Computed values

r2SCAN predicts that V_As^{0} in AlB3P3As (Pm) (32-atom simulation cell) has a net spin moment of the cell of 0.926 μB and a largest spin moment on one atom of 0.308 μB.
PBEsol predicts that Fe_W in WCrMn4 (F-43m) (1-in-4 replacement) has a lattice constant a of 6.470 Å, a mean distance from the doped site to its 16 nearest neighbours of 2.669 Å and a change in volume per atom of -1.612 %.
HSE06 predicts that a (001)-oriented surface of PtSbAs (P213) (slab thickness = 12.4 Å) has a calculated band gap of 0.31 eV.
In the lab, Ge (P43212) shows a = 5.93, c = 6.98 Å (γ, tP12, metastable, decompressed from β-Ge). HSE06 gives germanium (P43212) a lattice constant a of 5.933 Å and a lattice constant c of 7.102 Å.
r2SCAN predicts that Zn_Ni in shandite (Ni3Pb2S2) (1-in-12 replacement) has a lattice constant a of 5.680 Å, a lattice constant c of 13.66 Å, a mean distance from the doped site to its 2 nearest neighbours of 2.239 Å and a change in volume per atom of 1.905 %.
PET-MAD-S 1.6 (machine-learned potential) gives the (100) surface of Nb6PtGa (I4/mmm) (9.5 Å film) a surface energy of 2.17 J/m2.
PBEsol predicts that potassium silver carbonate (Pcca) has a calculated widest gap near the Fermi level of 2.376 eV and a calculated gap between filled and empty levels of 2.376 eV.
HSE06 gives a (100)-oriented surface of YB2C (Pbam) (slab thickness = 10.0 Å) (remark: doubtful: it includes the strain energy of another functional's geometry) a surface energy of 2.56 J/m2.
LDA predicts that the (001) surface of KCN (Pmmn) (10.5 Å film) has an electron affinity of 2.05 eV.
PBEsol gives N substituting for C (site 3 of 8) in Ta3Si5C8 (P3m1) (12.5% N) a density of states within about 0.4 eV of the Fermi level of 0.341 states/eV per atom.
PBEsol+DMFT predicts that Y substituting for In in Ti3InN (Pm-3m) (1 in 8) has a largest lasting moment of a d shell in the paramagnet of 0.263 μB and a largest instantaneous moment of a d shell of 1.618 μB.
r2SCAN predicts that a (110)-oriented surface of Ag8Zn2Ga (C2/m) (slab thickness = 7.8 Å) has a work function of 4.16 eV.